First-principles data

Q: What does the study of doping limits (r2SCAN, against HSE06's band edges) give for tetragonal Ge1 Mg2 P4 Sn1 [I-4]?
A: The CBM energy minus n-type Fermi-level pinning energy is 0.40 eV and the Fermi-level limit for hole doping, measured upward from the top of the valence band is 0.65 eV.

Q: What does the study of doping limits (r2SCAN, against HSE06's band edges) give for tetragonal ordered In0.2Ga0.8Sb [I-4]?
A: The CBM energy minus n-type Fermi-level pinning energy is -0.44 eV and the Fermi-level limit for hole doping, measured upward from the top of the valence band is -0.82 eV.

Task: estimate the the study of doping limits (r2SCAN+rVV10, against HSE06's band edges) result for tetragonal In1 Rb1 Te2 [I4/mcm].
Answer: CBM energy minus n-type Fermi-level pinning energy -0.37 eV

Task: estimate the the study of doping limits (r2SCAN, against HSE06's band edges) result for triclinic As25 Ga27 N2 [P1].
Answer: CBM energy minus n-type Fermi-level pinning energy -0.12 eV

Q: What does the study of doping limits (r2SCAN+rVV10, against HSE06's band edges) give for tetragonal Ga1 Na1 Se2 [I4/mcm]?
A: The CBM energy minus n-type Fermi-level pinning energy is 1.12 eV.

Q: What does the study of doping limits (r2SCAN+rVV10, against HSE06's band edges) give for rhombohedral La4 Rb1 S2 Sb3 [R3m]?
A: The CBM energy minus n-type Fermi-level pinning energy is -0.73 eV.

Q: What does the study of doping limits (r2SCAN, against HSE06's band edges) give for Si2BAs [I-42d]?
A: The CBM energy minus n-type Fermi-level pinning energy is -0.43 eV, the Fermi-level limit for hole doping, measured upward from the top of the valence band is 0.01 eV and the lower of the n-type and p-type doping limits is -0.43 eV.

Q: What does the study of doping limits (r2SCAN, against HSE06's band edges) give for monoclinic Mg2 N8 Si5 [Cc]?
A: The CBM energy minus n-type Fermi-level pinning energy is 1.00 eV.

Task: estimate the the study of doping limits (r2SCAN, against HSE06's band edges) result for orthorhombic Ca2 O5 Tl2 [Cmc2_1].
Answer: CBM energy minus n-type Fermi-level pinning energy -0.13 eV, Fermi-level limit for hole doping, measured upward from the top of the valence band 1.62 eV and lower of the n-type and p-type doping limits -0.13 eV

Task: estimate the the study of doping limits (r2SCAN, against HSE06's band edges) result for tetragonal aluminum antimonate [P-42_1m].
Answer: CBM energy minus n-type Fermi-level pinning energy 0.23 eV

Q: What does the study of doping limits (r2SCAN+rVV10, against HSE06's band edges) give for monoclinic Al1 Cl8 Nb1 [C2/m]?
A: The CBM energy minus n-type Fermi-level pinning energy is -0.73 eV.

Q: What does the study of doping limits (r2SCAN+rVV10, against HSE06's band edges) give for orthorhombic In1 Sb9 Sr11 [Iba2]?
A: The CBM energy minus n-type Fermi-level pinning energy is 0.30 eV and the Fermi-level limit for hole doping, measured upward from the top of the valence band is -0.30 eV.

Q: What does the study of doping limits (r2SCAN, against HSE06's band edges) give for tetragonal Cd1 Mg2 S5 Zn2 [I-4m2]?
A: The CBM energy minus n-type Fermi-level pinning energy is -0.06 eV and the Fermi-level limit for hole doping, measured upward from the top of the valence band is 0.16 eV.

Task: estimate the the study of doping limits (r2SCAN, against HSE06's band edges) result for triclinic O9 Re2 Sm3 [P-1].
Answer: CBM energy minus n-type Fermi-level pinning energy -0.43 eV, Fermi-level limit for hole doping, measured upward from the top of the valence band 0.01 eV and lower of the n-type and p-type doping limits -0.43 eV

Task: estimate the the study of doping limits (r2SCAN, against HSE06's band edges) result for LaRhO3 [Pnma].
Answer: CBM energy minus n-type Fermi-level pinning energy 0.45 eV and Fermi-level limit for hole doping, measured upward from the top of the valence band -1.36 eV

Task: estimate the the study of doping limits (r2SCAN+rVV10, against HSE06's band edges) result for Li3TaSe4 [C2/c].
Answer: CBM energy minus n-type Fermi-level pinning energy 0.46 eV